Calculated properties

formula & symmetry & system & method & remark & result \\
\hline
HCOOH(ads) → HCOO(ads) + H(ads) on acetylacetonate-covered Mo(110) (2.3 ligands/nm²) & - & 1.75 nm² cell, acac: acetylacetonate & harmonic transition-state theory on rev-vdW-DF2 & this method missed its lab check on clean surfaces' barriers; the layer has a lower arrangement that the search missed & log10 of the forward rate constant in s⁻¹ (200 °C) 10.9; log10 of the forward rate constant in s⁻¹ (300 °C) 11.3; log10 of the forward rate constant in s⁻¹ (400 °C) 11.6; log10 of the backward rate constant in s⁻¹ (300 °C, per site at unit coverages) 0.7 \\
CH$_{3}$CHI on Rh(111) with 9.9 preadsorbed CO per nm² & - & surface cell area 1.01 nm² & optB88-vdW//rev-vdW-DF2 & the same calculation in rev-vdW-DF2 missed its lab check on clean surfaces; the layer rearranges into a higher form than its reference, and a lower one may exist; an adsorbed state may be short-lived & formation energy (against CH4(g), HI(g) and H2(g)) 1.54 eV \\
initially bare Ru(10-10), after adsorbing 13.1 Cl per nm² & - & 0.92 nm² cell & r²SCAN+rVV10 & a rebuilt layer, which a real surface needn't reach; from a provisional projection; r2SCAN+rVV10's magnetism here may be an artefact & mean ICOHP of the intact back bonds to Ru before the modification (surface Ru bonded to 1 Cl of the added atoms) -1.55 eV; mean ICOHP of the intact back bonds to Ru after the modification (surface Ru bonded to 1 Cl of the added atoms) -1.55 eV \\
aluminum substituting for zinc near the interface of amorphous Al$_{2}$O$_{3}$ on amorphous InGaZn$_{4}$O$_{7}$ & - & 3-coordinated site (all O) in amorphous Al$_{2}$O$_{3}$, 0.0 Å away from interface 2 & hybrid DFT (HSE06) & one site in one model & net spin moment (charge state +1) 0.00 μB; length of the Al atom's shortest bond, to O (charge state +1) 1.820 Å; intrinsic atomic orbital (IAO) charge of the Al atom (charge state +1) 1.32 e \\
third transition state in the aqueous cleavage of the Si-N bond of Si(NH2)3-N(SiH3)2 (a cluster model of silicon nitride) by water (helped by acetic acid) & - & 3 further explicit waters, etchant at 1 mol/L, associative path; at this point: H transfer & B3LYP-D4/C-PCM & - & Si-N distance (bond to the leaving group) 1.947 Å; magnitude of the imaginary frequency 1055 cm-1 \\
an O vacancy with added Cl near the interface of amorphous Al2O3 on amorphous SiO2 & - & 1.2 Å into the amorphous Al2O3 from interface 1 & hybrid DFT (HSE06) & one site in one model; a nearby site is lower; a lower state of another sort isn't counted; includes a wider rearrangement of the stack; a lower structure may be missing; not checked against measurements & binding energy (positive if bound) relative to a free Cl atom (Fermi level at the VBM of amorphous Al2O3) 0.30 eV; binding energy (positive if bound) relative to a free Cl atom (Fermi level at mid-gap of amorphous Al2O3) 3.02 eV \\
monoclinic ZrO$_{2}$ & #14 & complex of a C substitutional on O and a F substitutional on O, charge 0, spin 1/2, on the O site with 4 Zr at a mean 2.21 Å and the O site with 3 Zr at a mean 2.09 Å, about C1 symmetry, nucleus: Zr with 5 O at 2.03 to 2.30 Å, 1 C at 2.20 Å and 1 F at 2.35 Å, 2.2 Å from the atom with the most spin & r²SCAN on HSE06 geometries & this charge is never the stable one; the isotropic part lacks core polarization; in a test radical the isotropic part was over 25% off the all-electron value & axial ⁹¹Zr hyperfine coupling b (A∥ = a + 2b) -6.22 MHz \\
gaseous GaHMeCl & - & name: chlorohydrido(methyl)gallium & binary-encounter-Bethe (BEB) theory on G0W0 levels//ωB97X-D3(BJ) & not checked against measurements & total electron-impact ionization cross section at 100 eV 9.71 Å²; total electron-impact ionization cross section at 200 eV 7.78 Å²; total electron-impact ionization cross section at 500 eV 4.74 Å²; total electron-impact ionization cross section at 1000 eV 2.96 Å² \\